DFT results

When Ca3Cu2Zn2Si4 (space group Immm, #71) is calculated with r2SCAN, the Vzz(Cu) is 7.73 ×10²¹ V/m², the asymmetry parameter of the electric field gradient at Cu is 0.21, the magnitude of CQ(Cu) is 41.1 MHz, the frequency of the uppermost Cu NQR line is 20.7 MHz, the Vzz(Zn) is -2.52 ×10²¹ V/m² and the asymmetry parameter of the electric field gradient at Zn is 0.12.

We ran r2SCAN on ZrTiZnIn (space group P4mm) and found that its magnitude of CQ(Ti) is 4.79 MHz, its frequency of the uppermost Ti NQR line is 1.03 MHz, its Vzz(Zn) is -4.98 ×10²¹ V/m², its asymmetry parameter of the electric field gradient at Zn is 0.00, its magnitude of CQ(Zn) is 14.7 MHz and its frequency of the uppermost Zn NQR line is 4.41 MHz.

We ran r2SCAN on Sc3InO (space group Pm-3m) and found that its Sc 3d orbital occupancy per atom is 1.8, its Sc 3d-band center vs. EF (occupied states) is -2.18 eV, its In 5s orbital occupancy per atom is 1.2, its In 5s-band center vs. EF (occupied states) is -6.60 eV, its In 5p orbital occupancy per atom is 2.8 and its In 5p-band center vs. EF (occupied states) is -2.47 eV.

When NiRhAuSn (space group F-43m, #216) is calculated with r2SCAN, the mean Ni Bader volume is 11.9 Å3, the mean Rh Bader volume is 16.0 Å3, the mean Au Bader volume is 17.9 Å3 and the mean Sn Bader volume is 15.7 Å3.